Simulation summary

1. hexagonal SnFe₃, +1% isotropic strain within the (0001) plane: PET-OMat-S (machine-learned potential) total energy per atom referenced to zero strain 2.121 meV atom⁻¹, mean in-plane stress σ_∥ (positive = tensile) 2.293 GPa